First-principles data

SrTeSO6 in #146 / vdW-DF3-opt1 / calculated VBM–CBM gap: 2.34 eV
ordered Ga0.5Al0.5N in #123, uniaxial strain ε = -1.5% along [100] / WC / calculated VBM–CBM gap: 1.03 eV
ordered Al0.75Ga0.25O in #1, uniaxial strain ε = -2.4% along [001] / DFT-HSE06 / calculated VBM–CBM gap: 3.45 eV
Sn2TaNbO7 in #8, uniaxial strain ∥ [001]: +3%, transverse dimensions constant / DD-RSH-CAM / calculated VBM–CBM gap: 3.28 eV
CsCl-type RhMn, at the lattice parameters of RhGa / HSE12s / calculated VBM–CBM gap: 0.00 eV
tetragonal CHN / TASK / calculated VBM–CBM gap: 8.42 eV
Ta2BP in P63/mmc / DFT-HSE06 / calculated VBM–CBM gap: 0.00 eV
SiAsS in #2, uniaxial strain ε = -1.2% along [100] / GLLB-SC / calculated VBM–CBM gap: 2.35 eV
RbKMgH4 in I4mm, at 15 GPa / PBE0 / calculated VBM–CBM gap: 5.65 eV
A15 Ta3Au in Pm-3n, +1% biaxial strain in the (001) plane / DFT-HSE06 / calculated VBM–CBM gap: 0.00 eV [measured: unstrained Ta3Au (A15, Pm-3n): band gap = 0 eV (a metal, no gap)]
BeO in P42/mnm, +2% biaxial strain in the (110) plane / DFT-HSE06 / calculated VBM–CBM gap: 8.67 eV [measured: unstrained BeO (P63mc): band gap = 10.6 eV]
MgO in F-43m / HSE06@PBE / calculated VBM–CBM gap: 5.22 eV [measured: MgO (rock-salt, Fm-3m): band gap = 7.8 eV (approximate)]
V4MgC2Sb in #187 / HISS+SOC / calculated VBM–CBM gap: 0.00 eV
LaLu3Se4F4 in #44 / DFT-HSE06 / calculated VBM–CBM gap: 3.44 eV
CaLu2AlO in #123 / AM05 / calculated VBM–CBM gap: 0.00 eV
LiAl3 in #65 / DFT-HSE06 / calculated VBM–CBM gap: 0.00 eV